Calculated properties

r2SCAN meta-GGA gives a free-standing [110] nanowire (d = 0.43 nm) of cubic zirconium nitride (Fm3̄m, no. 225) (wire stoichiometry Zr₂N₂, 4 atoms in the 1D unit cell) (remark: magnetic here, unlike the bulk, perhaps spuriously) a smearing-broadened DOS(EF) for an in-gap Fermi level of 0.000 states/(eV atom).

ωB97M-V//ωB97X-D3(BJ) predicts that the gas-phase dissociation Fe(CO)3(SMe2)⁺ → Fe(CO)3⁺ + Me2S (remark: not checked against measurements; far from the other functionals; a ground state's spin is unsure) has a dissociation energy D_0 of 1.53 eV.

LC-ωPBE-D3(BJ)/SMD//B3LYP-D4 gives the aqueous wet-etch step in which water, with help from NH₃, breaks the Si-F bond of the fluorinated SiO₂ model cluster Si(OSiH₃)₃-F (3 additional explicit H₂O, etchant at 1 mol L⁻¹, associative reaction path) (remark: this method missed its lab check; in ωB97M-V/SMD it lies below a neighboring minimum, so is no barrier from that side) a relative Gibbs energy of TS2 (hydrogen transfer, 25 °C, separated reactants as zero) of 22.8 kJ/mol.

ωB97M-V//PBE0-D3(BJ) gives the gas-phase reaction Pt(CH3)2(CO)2 → Pt(CO)2 + C2H6 (remark: not checked against measurements) a reaction enthalpy ΔrH at T = 298 K of -4.6 kJ/mol.

HSE06 hybrid DFT predicts that an O vacancy with added 2 F near the interface of amorphous Al2O3 on β-Ga2O3(-201) (depth in a-Al₂O₃ = 1.1 Å, relative to interface 1) (remark: one site in one model; not checked against measurements) has a binding energy (positive if bound) relative to 2 separate atoms of interstitial F 5.2 Å into the amorphous Al2O3 (Fermi level at the CBM of β-Ga2O3) of 3.56 eV.

HSE06 hybrid DFT gives a substitutional W impurity at the Hf site in baddeleyite-type hafnium oxide (defect charge of +2) a nearest-neighbor W–O distance of 1.86 Å, a k_stretch(W–O) for the nearest O of 16.8 eV/Å², a 2nd shortest W-O interatomic distance around W of 1.89 Å, a W–O stretching force constant for the 2nd nearest O atom of 11.3 eV/Å², a d(W–O) for the 3rd nearest O atom of 1.96 Å and a W–O stretching force constant for the 3rd nearest O atom of 8.6 eV/Å².

harmonic transition-state theory on r2SCAN+rVV10//rev-vdW-DF2 predicts that the reaction Ru(Me-amd)(CO)2* → Ru(CO)2* + Me-amd* on Ru(0001) (Me-amd: N,N'-dimethylacetamidinate) (remark: the same calculation in rev-vdW-DF2 missed its lab check on barriers; DFT didn't follow the whole path) has a log10 of the forward rate constant in s⁻¹ at 200 °C of 1.6, a log10 of the forward rate constant in s⁻¹ at 300 °C of 3.9, a log10 of the forward rate constant in s⁻¹ at 400 °C of 5.4 and a 300 °C reverse rate constant per site at unit coverages, log10(k/s⁻¹) of 2.2.

HSE06 on r2SCAN geometries gives an O atom (neighbours Ga at 1.85 Å (which has 4 O), Ga at 1.87 Å (3 O), In at 2.14 Å (6 O); 2.6 Å from the defect) at an O vacancy (charge +1; the missing O was bonded to 3 Ga; nearest metals Ga at 1.5 Å, Ga at 2.4 Å, Ga at 2.7 Å, Ga at 2.8 Å and Ga at 3.1 Å) in amorphous InGaO_x (In/Ga = 1/5) (remark: a learned potential made the glass; it may ionize in a larger cell; this form is never the stable one in HSE06) a s-like net spin within the atom's PAW radius of 0.014 electrons and an α minus β p-electron population in the atom's PAW sphere of 0.045 electrons.

r2SCAN+rVV10 gives the reaction Si-O + H2 → Si-H + H-O of one molecule with one Si-O bond in fluorosilicate glass (SiOF) with 7% F (modelled as Si36F8O68) (at one 1.62 Å bond picked for a low transition state, with the attacked Si bonded to 1 F and 3 O, and the leaving O to 2 Si at an angle of 135° to the bond, in the product) (remark: the glass is a bond-switching model) a r(Si_attacked–O_leaving) of 2.74 Å, an interatomic distance from the attacked Si center to the attacking H of the reacting molecule of 1.46 Å, a distance of the transferred hydrogen from the incoming molecule's attacking hydrogen of 3.23 Å and a distance between the leaving-group oxygen and the transferring hydrogen of 0.97 Å.

HISS gives oxygen vacancy (V_O) close to the interface between amorphous SiO₂ and amorphous InGaZnO₄ (model 2) (1.8 Å from interface 2 in a-SiO₂, coordinated by 1 In and 1 Si, EF at the a-InGaZnO₄ VBM, chemical potential referenced to O₂ molecules) (remark: one site in one model; not checked against measurements) a formation energy of the +1 charge state of 2.04 eV and a formation energy of the 0 charge state of 4.92 eV.

r2SCAN+rVV10 gives a top Si atom (originally bonded to 3 O and 1 F) carrying 1 OCH3 (the surface has 1 F fewer) on α-cristobalite SiO2(101) with 4.9 F per nm² (1.63 nm² cell) a Bader atomic charge of Si of 3.35 e, a Σq_Bader over the ligands of -0.81 e, a distance the Si atom is displaced outwards of 0.04 Å, a smallest bond length linking the silicon atom to the surface of 1.62 Å and a number of remaining Si–surface bonds of 3.

optB88-vdW//rev-vdW-DF2 predicts that HCl* → Cl* + H* on CO-precovered Ir(111) (5.8 CO/nm²) (1.03 nm² of surface per periodic cell) (remark: the same calculation in rev-vdW-DF2 missed its lab check on clean surfaces' barriers; it binds differently on the clean surface) has a difference in gas-referenced transition-state energy between the covered and clean surfaces (covered − clean) of 0.01 eV.

r2SCAN+rVV10 gives atomic Cl adsorbed on hydroxylated α-Al2O3(1-102), with 4.1 terminal OH and 4.1 bridging OH per nm² (coverage 0.82 per nm²) a surface deformation energy of 0.53 eV, an interaction energy of the deformed adsorbate and surface of -1.96 eV, an adsorption energy contribution from nonlocal vdW correlation of -0.17 eV, a change in zero-point energy upon adsorption of 0.03 eV and a harmonic wavenumber of the highest-frequency adsorbate mode of 206 cm^-1.

optB88-vdW//r2SCAN+rVV10 predicts that the reaction C4H10N* → C4H9* + HN* at a full inhibitor layer of butylamine (bound by BuNH2 → C4H10N* + ½ H2; 6.1 per nm²) on W (110), bare (cell footprint 1.48 nm²) (remark: r2SCAN+rVV10 missed its lab check on layers' densities and losses; the products may lie far above their lowest places) has a reaction energy to the adsorbed products of -0.23 eV.

harmonic transition-state theory on rev-vdW-DF2 gives Al(CH₃)F* → Al(CH₃)* + F* on Mo(321) (remark: this method missed its lab check on barriers) a log10 of the forward rate constant in s⁻¹ at 200 °C of 11.7, a log10 of the forward rate constant in s⁻¹ at 300 °C of 11.9, a log10 of the forward rate constant in s⁻¹ at 400 °C of 12.0 and a 300 °C reverse rate constant per site at unit coverages, log10(k/s⁻¹) of 9.8.

r2SCAN+rVV10 predicts that HNMe2 adsorbed on TiN(111), with a full layer of NH in the places of the next N (1.08 intact molecules per nm²) (remark: an idealized termination) has a nearest nonbonded approach of adsorbate H to surface H of 1.99 Å.

RPBE//r2SCAN+rVV10 predicts that the etch step (*Si)2(*SiBr)SiBr + Br2(g) → (*Si)(*SiBr)SiBr2 + *SiBr (Br2 breaking the Si-Si back bond) on Si(100)-(2×1), with one Br on each dimer atom (1.18 nm² cell) (remark: r2SCAN+rVV10 missed its lab check on barriers; a lower path may exist) has an activation barrier relative to the adsorbed state of 3.06 eV, an ETS − E_separated reactants of 3.20 eV, a backward reaction barrier of 1.55 eV and an Ea,overall (largest rise from any state to a later one) of 3.20 eV.

r2SCAN meta-GGA predicts that an isolated 1.1 nm thick (111) slab of cubic rhodium (Fm3̄m, no. 225) (5 atomic layers thick, top surface covered by an ordered hydrogen overlayer at 8 atoms nm⁻²) (remark: magnetic here, unlike the bulk, perhaps spuriously; functionals differ widely on its moments) has a DOS at EF per conductor atom of 1.30 states/(eV atom).

HSE06 on r2SCAN geometries predicts that an In atom (with a share of the trapped electrons; neighbours O at 2.14, 2.23 and 2.25 Å; nearest metal Zn at 2.67 Å; 2.87 Å from the defect) at an O vacancy holding one H (charge -1; as H on metal; the missing O was bonded to 1 In, 1 Ga and 1 Zn; nearest metals Zn at 1.8 Å, In at 2.4 Å, Ga at 2.8 Å, In at 2.9 Å and Zn at 3.0 Å) in low-density a-InGaZnO₄ (ρ = 5.53 g/cm³) (remark: such values missed their lab check, which had only other elements; a learned potential made the glass; metals trap two of the electrons, and in HSE06 such forms are almost never as stable as charge +1; includes a lasting rearrangement of the glass) has a ¹¹⁵In C_Q of -351 MHz and a quadrupolar asymmetry parameter ηQ of 0.78.

r2SCAN+rVV10 gives the reaction GaH(g) + H* → GaH2* (insertion in a surface bond) at a surface In atom on H-terminated InN(0001) (3/4 ML H, 1.30 nm² supercell) a ZPE(TS) − ZPE(adsorbed state) of -0.02 eV, a zero-point correction to ETS, with the separated reactants as the zero of energy of 0.11 eV, a zero-point vibrational energy (ZPVE) correction to the adsorption energy of the reactant before it reacts of 0.13 eV and a ΔE_ZPE of the product state, referenced to the separated reactants of 0.13 eV.

a collision-limit estimate on r2SCAN-D4//PBE0-D3(BJ) gives the gas-phase reaction LuEt3 → LuEt2 + Et (remark: not checked against measurements) an upper-limit estimate of log10(k∞ / s⁻¹) at T = 200 °C of -7.5, an upper-limit estimate of log10(k∞ / s⁻¹) at T = 300 °C of -2.6 and an upper-limit estimate of log10(k∞ / s⁻¹) at T = 400 °C of 0.8.

scalar-relativistic LDA gives a single gas-phase pair of neutral Ti and Sb atoms (zero of energy at infinitely separated atoms, lowest electronic state obtained) (remark: not checked against measurements) a pair potential V(r) at r = 0.6 Å of 1040.8 eV, a pair potential V(r) at r = 0.7 Å of 602.9 eV, a pair potential V(r) at r = 0.8 Å of 373.4 eV, a pair potential V(r) at r = 0.9 Å of 243.7 eV, a pair potential V(r) at r = 1 Å of 162.9 eV and a pair potential V(r) at r = 1.1 Å of 108.5 eV.

r2SCAN+rVV10 predicts that monoclinic (P21/c) HfO2 with Ti on 6.25% of the cation sites (clamped to the polar phase's (001) plane at +3% biaxial strain, in its own lowest orientation, one quasi-random Hf30Ti2O64 cell) has an effective coordination number around Ti of 5.4, an average length of bonds to Ti of 1.996 Å, an effective coordination number around Hf of 6.6, an average length of bonds to Hf of 2.128 Å, an effective coordination number around O of 3.4 and an average length of bonds to O of 2.122 Å.

PBEsol at r2SCAN's lattice predicts that B on Si's site next to a vacancy of N in β-Si3N4 (P63/m) (charge 0, Cs symmetry, local vibrational mode: the only one, mainly a stretch of N-B) (remark: may lie within the host's longitudinal optical band) has a wave number within the harmonic approximation of 1173 cm^-1.

r2SCAN meta-GGA gives the chlorine-on-oxygen substitutional defect in amorphous indium-gallium-zinc oxide (In:Ga:Zn molar ratio of 3:2:1) (O site, original bond lengths Ga–O 1.89 Å, Zn–O 1.94 Å, In–O 2.18 and 2.49 Å) (remark: a learned potential made the glass; not checked against measurements; one site in one model; in a larger cell the conduction band may take its electrons) a (1+/1-) CTL below the CBM of -1.49 eV.

unimolecular rate theory on ωB97M-V//PBE0-D3(BJ) predicts that gaseous HfI4 (10 Pa in 100 Pa of N2) (remark: this method missed its lab check on main-group rates) has a log10 of the upper-bound overall first-order rate of one-step unimolecular decomposition in s⁻¹ at 100 °C of -29.7, a log10 of the upper-bound overall first-order rate of one-step unimolecular decomposition in s⁻¹ at 200 °C of -20.1, a log10 of the upper-bound overall first-order rate of one-step unimolecular decomposition in s⁻¹ at 300 °C of -14.1, a log10 of the upper-bound overall first-order rate of one-step unimolecular decomposition in s⁻¹ at 400 °C of -10.0 and a minimum possible temperature for the overall single-step unimolecular decomposition rate to reach 0.01 s⁻¹ of 785 °C.

ωB97X-D3(BJ) gives the gas-phase protolysis IrF6 + N2H4 → Ir(NH2NH)F5 + HF (remark: spin-contaminated) a molar reaction entropy ΔrS at T = 298 K and p = 1 bar of 0.2 J/(mol K) and a vibrational zero-point term in ΔrH of -9.9 kJ/mol.

DLPNO-CCSD(T)/CBS//B3LYP-D4 plus ωB97M-V/SMD solvation gives the aqueous reaction H2O + Si(OH)3(OAs(OH)2) → As(OH)3 + Si(OH)4 (undissociated molecules at 1 mol/L in pure water, no explicit solvent) (remark: checked against only a few measurements) a reaction Gibbs energy ΔrG at 25 °C of -7.4 kJ/mol.

rev-vdW-DF2 gives W(CO)6 adsorbed on bare NiSi(010), in the setting Pnma, whose b is the shortest axis (coverage 0.89 per nm², intact) (remark: the thin slab distorts; the surface is metastable, as it has a lower form; a bond of the surface opens) a length of the shortest adsorbate-to-surface C-Ni bond of 1.89 Å.

optB88-vdW//rev-vdW-DF2 predicts that SiF adlayer on Si-terminated NiSi₂(111) (1.15 nm² of surface per periodic cell) (remark: not checked against measurements) has an average formation energy ΔE_form per adsorbed species at 0.9 adsorbates/nm², with gaseous HF, SiH₄ and H₂ as references of -1.04 eV, an average formation energy ΔE_form per adsorbed species at 5.2 adsorbates/nm², with gaseous HF, SiH₄ and H₂ as references of -1.54 eV, an average formation energy ΔE_form per adsorbed species at 7.8 adsorbates/nm², with gaseous HF, SiH₄ and H₂ as references of -1.29 eV, an average formation energy ΔE_form per adsorbed species at 10.4 adsorbates/nm², with gaseous HF, SiH₄ and H₂ as references of -1.21 eV and an average formation energy ΔE_form per adsorbed species at 12.2 adsorbates/nm², with gaseous HF, SiH₄ and H₂ as references of -1.06 eV.

HSE06 (relaxed in HSE06) predicts that the nitrogen-on-oxygen substitutional defect in amorphous indium-gallium-zinc oxide (In:Ga:Zn molar ratio of 2:1:3) (on a threefold-coordinated O site with Zn (1.88, 1.92 Å) and In (2.04 Å) neighbors in the pristine host) (remark: a learned potential made the glass; not checked against measurements, and a related check on crystals missed; one site in one model; includes a lasting rearrangement of the glass) has a (1+/0) CTL below the CBM of -0.13 eV, a (1+/1-) CTL above the VBM of 2.29 eV and a (1+/0) CTL above the VBM of 2.44 eV.

r2SCAN-D4/SMD//B3LYP-D4 gives the aqueous cleavage of the Si-O bond of Si(CH3)3-OSi(OH)3 (a cluster model of a silylated oxide or low-k film) by acetic acid (3 additional explicit H₂O, etchant at 1 mol L⁻¹, associative reaction path) (remark: this method missed its lab check) a Δ‡G at 25 °C (greatest increase from the reactants or any preceding local minimum) of 115.4 kJ/mol and a log10(k_Eyring/s⁻¹) per bond at 25 °C with 1 mol/L etchant of -7.4.